Simulation summary

Formula & Symmetry & Case & experiment & Theory & Remark & ΔEf [eV per atom] \\
\hline
rhombohedral ordered In0.5Ga0.5P0.5Sb0.5 & R3m & - & - & r²SCAN & - & -0.3 \\
hexagonal InAs & P63/mmc & - & InAs (F-43m): formation enthalpy = -0.304 eV/atom (298 K) & revPBE & - & 0.0 \\
cubic LaSrAlTiO6 & F-43m & - & - & DFT-LDA & - & -3.6 \\
rhombohedral Zr4VC5 & R-3m & - & - & GGA-PBEsol & - & -0.8 \\
Zn2HfSnO6 & R3 & - & - & SevenNet-0 (machine-learned potential) & - & -2.1 \\
rhombohedral ordered Zr0.5Ti0.5N & R-3m & - & - & WC & doubtful: it includes the strain energy of another functional's geometry & -1.9 \\
tetragonal AlVSe4 & I-4 & - & - & GGA-PBEsol & - & -0.5 \\
Cd3ZnO4 & C2/m & - & - & r²SCAN & doubtful: it includes the strain energy of another functional's geometry & -1.3 \\
orthorhombic GdScSb4 & Amm2 & - & - & PET-OMat-S (machine-learned potential) & - & -0.6 \\
rhombohedral InBPAs & R3m & - & - & PBE+D3(BJ) & - & 0.1 \\
trigonal In3As2P & P3m1 & - & - & TPSS & doubtful: it includes the strain energy of another functional's geometry & -0.2 \\
monoclinic ZrCoGe2Si2 & C2 & - & - & GGA-PBE & doubtful: it includes the strain energy of another functional's geometry & -0.1 \\
trigonal Sc2GaN3 & P-3m1 & - & - & DFT-LDA & - & -1.7 \\
orthorhombic ordered Ta0.25Nb0.75P & Pmm2 & - & - & PET-OMAD-S (machine-learned potential) & - & -1.1 \\
Pt8Ge3Si5 & Pm & - & - & GGA-PBE & doubtful: it includes the strain energy of another functional's geometry & -0.6 \\
orthorhombic ordered Sc0.25In0.25Al0.5N & Imma & Imma ordering, 62% unlike pairs & - & rev-vdW-DF2 & doubtful: it includes the strain energy of another functional's geometry & -1.1 \\
monoclinic LiAg3Al4O8 & C2 & - & - & GGA-PBE & doubtful: it includes the strain energy of another functional's geometry & -2.0 \\
monoclinic SnMoS4 & P2/m & - & - & r²SCAN+rVV10 & doubtful: it includes the strain energy of another functional's geometry & -0.6 \\
Mo4Se7Te & Cm & - & - & DFT-LDA & doubtful: it includes the strain energy of another functional's geometry & -0.6 \\
rhombohedral Mg2Mn3AlSe8 & R-3m & - & - & GGA-PBE & doubtful: it includes the strain energy of another functional's geometry & -0.7 \\
rhombohedral BiSbS3 & R3m & - & - & PET-OMat-S+D3(BJ) (machine-learned potential) & - & -0.4 \\
rhombohedral TiV & R-3m & - & - & PET-MAD-S 1.6 (machine-learned potential) & - & 0.2 \\
trigonal ordered WReS3.5Se0.5 & P3m1 & - & - & PBE+D3(BJ) & - & -0.6 \\
hexagonal SnHgSe2 & P-6m2 & - & - & DFT-LDA & doubtful: it includes the strain energy of another functional's geometry & -0.1 \\
4H-SnS2 & P63mc & - & SnS2 (hexagonal, P-3m1): formation enthalpy = -153.6 kJ/mol (298.15 K) & PBE+D3(BJ) & - & -0.5 \\
tetragonal Sr4MgHf3O10 & I-4m2 & - & - & GGA-PBEsol & - & -3.1 \\
NbSnS2Se2 & - & 2D sheet & - & GGA-PBE & - & -0.6 \\
Hf2VWMn4 & R-3m & - & - & r²SCAN & doubtful: it includes the strain energy of another functional's geometry & 0.0 \\
tetragonal Hf3NbO8 & P4/mmm & - & - & GGA-PBE & - & -3.2 \\
tetragonal MnFeCo6 & P4/mmm & - & - & MACE-MPA-0 (machine-learned potential) & - & 0.0 \\
rhombohedral ordered In0.4Ga0.6Sb & R3m & - & - & PET-MAD-S 1.6 (machine-learned potential) & - & -0.2 \\
trigonal ordered Sn0.5Ge0.5Se2 & P-3m1 & - & - & PBE+D3(BJ) & - & -0.3 \\